BaMg2AgIn (space group I4mm, No. 107) by DFT-PBEsol → density of states within about 0.4 eV of the Fermi level 0.711 states/eV per atom
Hf6P3Se4S2 (space group C2/m, No. 12) by r²SCAN+D3(BJ) → density of states within about 0.4 eV of the Fermi level 0.270 states/eV per atom, energy of mixing from Hf2PSe2 and Hf2PS2 in the R-3m structure 0.422 meV/atom
LaNi6Ge4 (space group P-6m2) by DFT-r2SCAN → density of states within about 0.4 eV of the Fermi level 0.575 states/eV per atom
Pb2HfNbO6 (space group I4mm), neutral O vacancy (site 3 of 3), 30-atom cell by DFT-r2SCAN → density of states within about 0.4 eV of the Fermi level 0.337 states/eV per atom
Hf2Nb3TiC6 (space group C2/m, No. 12) by vdW-DF-C09 → density of states within about 0.4 eV of the Fermi level 0.313 states/eV per atom
NbWSe2Te2 (space group Cm) by HISS → density of states within about 0.4 eV of the Fermi level 0.424 states/eV per atom
Pd9Cu2Bi (space group P4/mmm, No. 123), neutral Pd vacancy defect (VPd) (site 3 of 4), simulation box of 24 atoms by DFT-r2SCAN → density of states within about 0.4 eV of the Fermi level 0.799 states/eV per atom
1T-vanadium(IV) sulfide by OFR2 → density of states within about 0.4 eV of the Fermi level 0.567 states/eV per atom, spin polarisation near the Fermi level 43.35 %, largest spin moment on one atom 0.939 μB